Simulation summary

Within PET-OMAD-S+D3(BJ) (machine-learned potential), triclinic C$_{10}$H$_{16}$O$_5$ (P1) (P = 0.5 GPa) is found to have a lowest optical phonon at the zone centre (negative if imaginary) of 61.34 cm⁻¹.
Within hybrid DFT (HSE06), tetragonal Ca1 Mg1 Si2 Zn1 (I$\bar{4}$m2) (in the CaAgZnSi$_2$ lattice) is found to have a bulk modulus of 80 GPa.
Within BEEF-vdW, orthorhombic Co1 W5 (Cmmm) (-1.5% uniaxial deformation along [100]) is found to have a density of states within about 0.2 eV of the Fermi level of 0.811 states/eV per atom, a spin polarisation near the Fermi level of -29.37 % and a largest spin moment on one atom of 1.308 μB.
Within r2SCAN-L, trigonal Cu4 Ir3 Ta3 (P3m1) (remark: doubtful: it includes the strain energy of another functional's geometry) is found to have a formation energy of 0.1 eV per atom.